Computed values

the actinium nickel manganese oxide Ac$_2$NiMnO$_6$ (#123) was studied in r2SCAN+U, where its net magnetization equals 0.5 μB per atom.
the magnesium chromium nitride Mg$_3$CrN$_4$ (#31) (pair: Cr Mg) was studied in PET-OMATPES, in a cluster expansion on structures that the potential relaxed and DFT didn't, where its antisite fraction at 1000 K from an MLIP-based cluster expansion equals 0.0 %.
Y$_4$Fe$_4$Co$_{12}$B$_3$C (#187) was studied in DFT (r2SCAN) (remark: the magnetic order is undecided), where its net magnetization equals 0.0 μB per atom.
Within DFT (PBE), LiSnS2 (R-3m) is found to have a density of 3.98 g/cm³, an energy above the convex hull of competing phases of 81 meV/atom, a crystal binding energy relative to isolated atoms of 3.45 eV atom⁻¹ and an electronic density of states at the Fermi level N(E$_F$) of 0.37 per eV per atom.
the strontium platinum silicide SrPt$_2$Si$_2$ (#129) was studied in DFT (PBE), where its calculated bandgap energy equals 0.0 eV.
hexagonal Bi2Ge2Te5 (P-3m1) was studied in r2SCAN+D4, where its volume per atom equals 31 Å³ per atom.
Within DFT (r2SCAN), the gadolinium osmium boride GdOsB$_4$ (#55) is found to have a formation energy of -0.6 eV atom⁻¹.
Within DFT (PBE), columbite-type tin dioxide is found to have a formation energy of -1.6 eV atom⁻¹. In the lab, SnO2 (rutile, P42/mnm) shows a formation enthalpy of -138.8 kcal/mol.
Within hybrid DFT (HSE06), TlZn$_3$PTe$_3$ (#160) is found to have a calculated bandgap energy of 0.8 eV.
Within r2SCAN+U+rVV10, the thallium iron chloride TlFeCl$_4$ (#8) is found to have a volume per atom of 27 Å³ per atom.
Within DD-r2SCANH with spin-orbit coupling, the sodium barium phosphide NaBaP (#189) is found to have a difference between the lowest direct and fundamental band gaps (E$_{dir}$ − E$_g$) in DD-r2SCANH of 0.00 eV.
the tungsten manganese cobalt germanide WMn$_2$Co$_4$Ge (#123) was studied in DFT (r2SCAN), where its formation energy equals -0.1 eV atom⁻¹.